First-principles data

compound; space group; system; method; remark; result
alpha-Al2O3; R-3c; C on O's site next to La on Al's site, charge -1, spin 1/2, about C1 symmetry; HSE06; -; "spin population summed over all Al atoms 0.03 electrons; spin population summed over all C atoms 0.74 electrons; spin population summed over all La atoms 0.09 electrons; spin population summed over all O atoms 0.14 electrons"
bixbyite Y₂O₃; -; pair made of Al replacing Y and Hf replacing Y (Al_Y–Hf_Y), q = 0, S = 1/2, 6-fold and 6-fold coordinated Y sites with mean O–Y distances of 2.28 and 2.28 Å, approximate C1 symmetry; PBEsol on HSE06 geometries; -; "spin population summed over all Al atoms 0.01 electrons; spin population summed over all Hf atoms 0.00 electrons; spin population summed over all O atoms 0.39 electrons; spin population summed over all Y atoms 0.60 electrons"
4H-SiC; P6₃mc; pair made of Al replacing Si and B replacing C (Al_Si–B_C), 4H crystal, complex on hexagonal (h) silicon and cubic (k) carbon sites, Q = -1, electron spin 1/2, roughly Cs geometry; DD-PBE0 on HSE06 geometries; -; "spin population summed over all Al atoms 0.14 electrons; spin population summed over all B atoms 0.45 electrons; spin population summed over all C atoms 0.32 electrons; spin population summed over all Si atoms 0.09 electrons"
AlN; -; pair made of Mg replacing Al and Si replacing Al (Mg_Al–Si_Al), spin-1/2 center with charge +1 and roughly C1 symmetry; DD-PBE0 on HSE06 geometries; -; "spin population summed over all Al atoms -0.01 electrons; spin population summed over all Mg atoms 0.02 electrons; spin population summed over all N atoms 0.98 electrons; spin population summed over all Si atoms 0.00 electrons"
monoclinic HfO₂; P2₁/c; pair made of Al replacing Hf and Sn replacing Hf (Al_Hf–Sn_Hf), spin-1/2 center with charge 0 and roughly C1 symmetry; PBEsol on HSE06 geometries; a lower, rearranged state exists; "spin population summed over all Al atoms -0.01 electrons; spin population summed over all Hf atoms -0.02 electrons; spin population summed over all O atoms 1.04 electrons; spin population summed over all Sn atoms -0.01 electrons"
C; Fd-3m; Al on C's site next to O on C's site, charge 0, spin 1/2, about Cs symmetry; r2SCAN on HSE06 geometries; -; "spin population summed over all Al atoms 0.01 electrons; spin population summed over all C atoms 0.91 electrons; spin population summed over all O atoms 0.09 electrons"
anatase TiO₂; I4₁/amd; pair made of Al replacing Ti and F replacing O (Al_Ti–F_O), spin-1/2 center with charge +1 and roughly C1 symmetry; PBEsol on HSE06 geometries; a lower, rearranged state exists; "spin population summed over all Al atoms -0.01 electrons; spin population summed over all F atoms 0.01 electrons; spin population summed over all O atoms 1.04 electrons; spin population summed over all Ti atoms -0.05 electrons"
GaN; -; pair made of Al replacing Ga and Zn replacing Ga (Al_Ga–Zn_Ga), spin-1/2 center with charge 0 and roughly C1 symmetry; DD-PBE0 on HSE06 geometries; -; "spin population summed over all Al atoms 0.00 electrons; spin population summed over all Ga atoms -0.02 electrons; spin population summed over all N atoms 0.99 electrons; spin population summed over all Zn atoms 0.04 electrons"
HfZrO4; Pc; Al on Zr's site next to N on O's site, polar orthorhombic phase, Hf and Zr in alternate (001) planes, charge +1, spin 1/2, on the O site with 1 Hf and 2 Zr at a mean 2.11 Å, about C1 symmetry; PBEsol on HSE06 geometries; -; "spin population summed over all Al atoms 0.00 electrons; spin population summed over all Hf atoms 0.01 electrons; spin population summed over all N atoms 0.75 electrons; spin population summed over all O atoms 0.23 electrons; spin population summed over all Zr atoms 0.01 electrons"